{"compound": "Mg6SiO8", "space_group": "Fm-3m", "system": "(100) surface", "method": "r2SCAN", "surface energy per unit area [J/m2]": 1.04}
{"compound": "Fe6LiGe6", "space_group": "P6/mmm", "system": "(20-21) face", "method": "r2SCAN", "surface energy per unit area [J/m2]": 1.46}
{"compound": "Rh5Mg2GeB2", "space_group": "P4/mbm", "system": "(310) face", "method": "r2SCAN", "surface energy per unit area [J/m2]": 2.06}
{"compound": "Cd5Te4Se", "space_group": "R3m", "system": "(11-26) surface", "method": "r2SCAN+rVV10", "surface energy per unit area [J/m2]": 0.52}